Computed values

When Mn3Pt (space group I4/mmm) is calculated with r2SCAN meta-GGA, the imaginary part of the interband dielectric function at 0.5 eV is 57, the imaginary part of the interband dielectric function at 0.75 eV is 33, the imaginary part of the interband dielectric function at 1 eV is 26, the imaginary part of the interband dielectric function at 1.25 eV is 22, the imaginary part of the interband dielectric function at 1.5 eV is 20 and the imaginary part of the interband dielectric function at 2 eV is 17.
When ScCu$_{2}$Zn$_{2}$ (space group #139) is calculated with r2SCAN meta-GGA, the imaginary part of the interband dielectric function at 3 eV is 11 and the imaginary part of the interband dielectric function at 5 eV is 5.3.